First-principles data

Crystal & Symmetry & Method & Result & lab value \\
\hline
Cu$_{8}$Ge$_{3}$ & C2/m & PBEsol & density 8.83 g/cc; energy relative to competing phases 37 meV per atom; DOS at the Fermi level 0.32 per eV per atom & - \\
chromium(III) borate & R-3c & r²SCAN & density 4.26 g/cc; energy relative to competing phases -35 meV per atom; E$_{coh}$ per atom 6.16 eV atom⁻¹ & - \\
A15 Nb$_{3}$Te & - & r²SCAN+rVV10 & density 9.30 g/cc; energy relative to competing phases 0 meV per atom; E$_{coh}$ per atom 5.97 eV atom⁻¹; DOS at the Fermi level 0.50 per eV per atom & - \\
MgAu5Ga & P4/mmm & r²SCAN & density 14.29 g/cc; energy relative to competing phases 21 meV per atom; E$_{coh}$ per atom 3.38 eV atom⁻¹; DOS at the Fermi level 0.30 per eV per atom & - \\
double perovskite strontium zinc tungstate & P2$_{1}$/c & r²SCAN & density 6.91 g/cc; energy relative to competing phases -13 meV per atom; E$_{coh}$ per atom 5.70 eV atom⁻¹ & - \\
CaZnSe$_{2}$ & P-4m2 & r²SCAN+rVV10 & density 3.89 g/cc; energy relative to competing phases 263 meV per atom; E$_{coh}$ per atom 3.65 eV atom⁻¹ & - \\
orthorhombic zirconium(IV) nitride & - & r²SCAN+D4 & density 6.34 g/cc; energy relative to competing phases -35 meV per atom & Zr3N4 (phase not stated): density = 5.9 g/cm³ \\
SmCoSi2 & Cmcm & r²SCAN & density 6.61 g/cc; energy relative to competing phases 6 meV per atom; DOS at the Fermi level 0.46 per eV per atom & - \\